HSE06 predicts that the iron–zinc complex (Fe$_{Ga}$–Zn$_{Ga}$) in wurtzite gallium nitride in P6$_{3}$mc (charge -1, spin 5/2, about Cs symmetry, nucleus: Ga with 4 N at 1.94 to 1.95 Å, 3.19 Å from the atom with the most spin) (remark: the isotropic part lacks core polarization) has a gallium-69 hyperfine parameter along the principal axis of weakest coupling of 4.78 MHz, a middle principal value of A(⁶⁹Ga) by magnitude of 5.56 MHz and a ⁶⁹Ga principal hyperfine coupling constant (largest in magnitude) of 7.84 MHz.